Computed values

formula & case & functional & remark & core-level Zr 3d5/2 binding energy (from the vacuum level of the adsorbate-free surface, calibrated to one measured line) [eV] \\
\hline
pristine (-111) facet of m-ZrO₂ & surface Zr atom (bonded to 6 O, and to F of the adsorbate; 1.1 Å below the adsorbate-free surface's top heavy atom) beside intact adsorbed CHF3, coverage = 0.75/nm2 & HSE06 ΔSCF on r2SCAN+rVV10 geometries & its lab check passed, but had no case like this; its calibration, in a metal, may not carry over; less sure for a transition metal in a compound & 186.99 \\